First-principles data

PBEsol predicts that tetragonal ZrMoN (P4/nmm, tetragonal) has a second-order elastic constant C33 of 484.5 GPa, a second-order elastic constant C44 of 114.5 GPa, a Voigt-Reuss-Hill Poisson ratio ν_VRH of 0.268, a polycrystalline longitudinal elastic wave velocity vl of 7.347 km s⁻¹, a polycrystalline shear wave velocity of 4.139 km s⁻¹ and a Debye temperature (elastic) of 580.5 K.
HSE06 predicts that V substituting for Cr (6-fold site) in Cr3AgO8 (P-1) (1 in 9) has a substitutional energy of -1.27 eV.
HISS predicts that Zr substituting for Y (site 1 of 2) in Y6PAs5 (C2/m) (1 in 18) (remark: doubtful) has a DOS within ~0.4 eV of EF of 0.098 states/eV per atom.
PET-OMat-S (machine-learned potential) predicts that the (110) surface of Hf5C4N (I4/m) (10.3 Å film) has a surface energy of 2.66 J m⁻².
optPBE-vdW gives a (100)-oriented slab of HfZrCoAs (about 10 Å thick, orientation given in the ordered crystal's axes, with bismuth in place of the outermost arsenic) a DOS within ~0.2 eV of EF of 0.791 states/eV per atom.
HSE06 gives the (010) surface of orthorhombic Nb₅Cr (Cmmm, orthorhombic) (13.4 Å thick film) a DOS within ~0.2 eV of EF of 0.920 states/eV per atom.
PET-OMAD-S (machine-learned potential) predicts that hexagonal CaLaRh₄In₂ (P6̄m2, hexagonal) has a formation energy per atom of -0.43 eV atom⁻¹.
r2SCAN gives a neutral Li vacancy in LiMgFeO3 (C2) (36-atom cell, from the pure elements) a formation enthalpy of 3.95 eV.